DFT results

## a-SiO2 slab with 4.1 surface OH per nm², reaction O-H* + Hf(MeCp)2Me(OMe) → O-Hf(MeCp)2(OMe)* + CH4 (Hf(MeCp)2Me(OMe) = methoxo(methyl)bis(methylcyclopentadienyl)hafnium) at a full inhibitor layer of bis(dimethylamino)dimethylsilane (bound by SiMe2(NMe2)2 + H* → SiC4H12N* + C2H7N; 2.1 per nm²), less one molecule per cell,, 1.45 nm² cell
r²SCAN+rVV10 results
remark: not checked against measurements; one patch of a glass that a learned potential made; the reference layer relaxed to a lower form; the slab has a lower form
transition-state energy (relative to the separated reactants): 0.17 eV
activation barrier (from the adsorbed state): 1.11 eV
shift of the transition-state energy by the inhibitor (inhibited less uninhibited surface, each at its best site): 0.91 eV
reaction energy (from the separated reactants to the adsorbed products): -2.22 eV
reaction energy (from the separated reactants to the separated products): -2.10 eV

## clean W(110), reaction Mo(NtBu)2(NMe2)2 → Mo(NtBu)(NMe2)2* + NtBu* (Mo(NtBu)2(NMe2)2 = bis(tert-butylimido)bis(dimethylamido)molybdenum) at a full inhibitor layer of 3-hexyne (bound by hexyne → C6H9* + ½ H2; 3.4 per nm²), 1.48 nm² cell
r²SCAN+rVV10 results
remark: not checked against measurements; from a constrained structure, not a true saddle; its electronic state is in doubt
transition-state energy (relative to the separated reactants): 6.89 eV
activation barrier (from the adsorbed state): 7.75 eV
shift of the transition-state energy by the inhibitor (inhibited less uninhibited surface, each at its best site): 12.07 eV

## wurtzite-structure (B4) CoO(0001) with 5.7 bridging OH per nm², standing in for the native oxide of cobalt, reaction Ru(tmm)(CO)3 → Ru(tmm)(CO)2* + CO (Ru(tmm)(CO)3 = tricarbonyl(trimethylenemethane)ruthenium) at a full inhibitor layer of acetylacetone (enol) (bound by Hacac + OH* → C5H7O2* + H2O; 2.8 per nm²), less one molecule per cell,, 1.40 nm² cell
r²SCAN+rVV10 results
remark: not checked against measurements; from a constrained structure, not a true saddle
transition-state energy (relative to the separated reactants): 1.06 eV
activation barrier (from the adsorbed state): 1.76 eV
shift of the transition-state energy by the inhibitor (inhibited less uninhibited surface, each at its best site): 0.37 eV

## clean Ru(0001), reaction RuO4 → RuO3* + O* at a full inhibitor layer of acetic acid (bound by AcOH → C2H3O2* + ½ H2; 7.6 per nm²), less one molecule per cell,, 1.57 nm² cell
r²SCAN+rVV10 results
remark: not checked against measurements
transition-state energy (relative to the separated reactants): -3.53 eV
activation barrier (from the adsorbed state): 0.80 eV
shift of the transition-state energy by the inhibitor (inhibited less uninhibited surface, each at its best site): 1.73 eV
reaction energy (from the separated reactants to the adsorbed products): -4.04 eV

## Cu2O(100) with 5.6 bridging OH per nm² (a model of copper's native oxide), reaction O-H* + Ru(tmm)(CO)3 → O-Ru(CO)3(tmm·H)* (Ru(tmm)(CO)3 = tricarbonyl(trimethylenemethane)ruthenium) at a full inhibitor layer of 3-hexyne (bound by hexyne + H* → C6H11*; 2.8 per nm²), 1.43 nm² cell
HSE06-D3(BJ)//r²SCAN+rVV10 results
remark: not checked against measurements
transition-state energy (relative to the separated reactants): 2.76 eV
activation barrier (from the adsorbed state): 3.25 eV
shift of the transition-state energy by the inhibitor (inhibited less uninhibited surface, each at its best site): 2.45 eV
reaction energy (from the separated reactants to the adsorbed products): 2.07 eV

## amorphous Al2O3 with 7.2 OH per nm², reaction O-H* + AlMe2(OiPr) → O-AlMe2* + iPrOH (AlMe2(OiPr) = isopropoxodimethylaluminium) at a full inhibitor layer of acetylacetone (enol) (bound by Hacac + OH* → C5H7O2* + H2O; 3.6 per nm²), 1.11 nm² cell
HSE06-D3(BJ)//r²SCAN+rVV10 results
remark: not checked against measurements; one patch of a glass that a learned potential made; the slab has a lower form
transition-state energy (relative to the separated reactants): 0.75 eV
activation barrier (from the adsorbed state): 2.32 eV
shift of the transition-state energy by the inhibitor (inhibited less uninhibited surface, each at its best site): 3.16 eV
reaction energy (from the separated reactants to the adsorbed products): -0.47 eV
reaction energy (from the separated reactants to the separated products): -0.92 eV

## clean Mo(110), reaction OctPO3H2 → C8H18O3P* + H* (by C-H scission; OctPO3H2 = octylphosphonic acid), 1.54 nm² cell
r²SCAN+rVV10 results
remark: this method missed its lab check on barriers
transition-state energy (relative to the separated reactants): -1.75 eV

## hydroxylated (-111) surface of monoclinic HfO2, bearing 2.3 terminal and 2.3 bridging OH groups per square nanometre, reaction O-H* + ZrCl4 → O-ZrCl3* + HCl (first ligand exchange), 1.31 nm² cell
RPBE//r²SCAN+rVV10 results
remark: r2SCAN+rVV10 missed its lab check on barriers; a lower path may exist
transition-state energy (relative to the separated reactants): 0.32 eV
reverse barrier (from an intermediate): 0.75 eV